Calculated properties

compound & symmetry & case & method & remark & formation energy E$_f$ [eV] \\
\hline
InGa$_2$AlO$_6$ & Cm, no. 8 & neutral oxygen vacancy (next to 1 Ga and 2 In), 30 atoms per supercell, pure elements as reference & SCAN & doubtful: it includes the strain energy of another functional's geometry & 2.18 \\
SnSi$_6$Ge$_7$ & Cm, no. 8 & neutral germanium vacancy (site 7 of 7), 42 atoms per supercell, pure elements as reference & PET-OMat-S (machine-learned potential) & - & 2.78 \\
Ir$_3$Te$_4$Se$_4$ & P$\bar{1}$, no. 2 & neutral tellurium antisite on the iridium site (site 1 of 3), 33 atoms per supercell, pure elements as reference & PBEsol & - & 1.81 \\
HfZrTi$_2$O$_8$ & C222, no. 21 & neutral titanium vacancy, 36 atoms per supercell, pure elements as reference & SevenNet-l3i5 (machine-learned potential) & - & 12.03 \\
ScIn$_3$Al$_2$N$_6$ & P3m1, no. 156 & neutral indium vacancy (site 3 of 3), 36 atoms per supercell, pure elements as reference & PBEsol & - & 6.62 \\
ZrMoSi & Fmmm, no. 69 & neutral zirconium vacancy, 24 atoms per supercell, pure elements as reference & PET-OMAD-S (machine-learned potential) & - & 1.82 \\
moissanite-6H (silicon carbide) & - & neutral silicon antisite on the carbon site (site 1 of 3), 48-atom supercell, C-rich conditions & PBEsol & - & 5.13 \\
Cd$_3$Hg$_3$SSe$_5$ & P3m1, no. 156 & neutral sulfur antisite on the mercury site (site 2 of 3), 36 atoms per supercell, pure elements as reference & LDA & doubtful: it includes the strain energy of another functional's geometry & 1.93 \\